formula & space group & case & theory & substitution energy [eV] \\
\hline
In3AlP3Sb & Pm & As substituting for Sb, 1 in 4 & hybrid DFT (HSE06) & -0.78 \\